DFT results

We ran rev-vdW-DF2 on H substituted for a single top-layer atom at the (100) face of ferromagnetic Ni (H at the side of the vacancy, vacancy formation included) (remark: this method missed its lab check on pure metals) and found that its substitution energy (H taken from gaseous ½ H2, Ni returned to ferromagnetic solid Ni) is 0.13 eV and its segregation energy (from the like site 5.2 Å deep, negative if this site is favored) is -1.21 eV. We ran rev-vdW-DF2 on one Sb atom filling a single Ti vacancy 0.2 Å beneath the Si/Ti-terminated (0001) facet of Ti5Si3 (remark: this method missed its lab check on pure metals; not fully relaxed) and found that its substitution energy (Sb taken from gaseous SbH3 minus 3/2 H2, Ti returned to solid Ti) is -1.38 eV and its segregation energy (from the like site 5.1 Å deep, negative if this site is favored) is -2.43 eV. When Sn in place of one Ti atom 4.2 Å below the Si-terminated C49-TiSi2(021) surface (axes a < c < b) is calculated with RPBE on rescaled rev-vdW-DF2 geometries (remark: the same calculation in rev-vdW-DF2 missed its lab check on pure metals; the real surface would probably be partly covered by its own adatoms), the substitution energy (Sn taken from solid α-Sn, Ti returned to solid Ti) is 5.59 eV. We ran r2SCAN+rVV10 on rescaled rev-vdW-DF2 geometries on the NiSi(010) slab with one Sb atom substituted at the Ni site 5.0 Å below its Ni/Si-terminated surface (crystal axes b, a, c in order of increasing length) (remark: the same calculation in rev-vdW-DF2 missed its lab check on pure metals) and found that its substitution energy (Sb taken from gaseous SbH3 minus 3/2 H2, Ni returned to ferromagnetic solid Ni) is 3.45 eV. When Mo in place of one Al atom in the top plane of the Al/Ru-terminated RuAl(110) surface is calculated with BEEF-vdW on rescaled rev-vdW-DF2 geometries (remark: the same calculation in rev-vdW-DF2 missed its lab check on pure metals), the substitution energy (Mo taken from solid Mo, Al returned to solid Al) is 1.12 eV and the segregation energy (from the like site 4.2 Å deep, negative if this site is favored) is 0.47 eV.